tetragonal CsRbGeCl₄ [I4mm, no. 107], +2% uniaxial strain along [110] by PET-MAD-S 1.6 (machine-learned potential) -> energy relative to the unstrained cell 0.875 meV/atom, uniaxial stress, positive in tension 0.423 GPa
D019 MoIr₃, -0.75% biaxial strain in the (0001) plane by PET-OMat-S (machine-learned potential) -> energy relative to the unstrained cell 3.128 meV/atom, mean in-plane stress, positive in tension -5.115 GPa
zinc-blende ZnSe [F-43m], +3% uniaxial strain along [001], other dimensions held by Stillinger-Weber (force field) -> energy relative to the unstrained cell 6.008 meV/atom, uniaxial stress, positive in tension 2.852 GPa
monoclinic NaIn₂GaI₄ [P2/m, no. 10], -1.5% uniaxial strain along [001] by rev-vdW-DF2 -> energy relative to the unstrained cell 0.357 meV/atom, uniaxial stress, positive in tension -0.187 GPa
rhombohedral In₆WO₁₂ [R3̄, no. 148], -3.6% uniaxial strain along [0001], other dimensions held by r2SCAN -> energy relative to the unstrained cell 16.03 meV/atom, uniaxial stress, positive in tension -12.10 GPa
rhombohedral CoPdGe₄ [R3̄m, no. 166], -2% biaxial strain in the (0001) plane by PBEsol (remark: doubtful) -> energy relative to the unstrained cell 4.052 meV/atom
V5Ni [P2/m], +0.5% biaxial strain in the (001) plane by MEAM (force field) -> energy relative to the unstrained cell 0.616 meV/atom, mean in-plane stress, positive in tension 1.475 GPa
rhombohedral Hg₂Zn₃S₂Te₃ [R3m, no. 160], -1% biaxial strain in the (10-10) plane by PBEsol -> energy relative to the unstrained cell 1.297 meV/atom, mean in-plane stress, positive in tension -0.811 GPa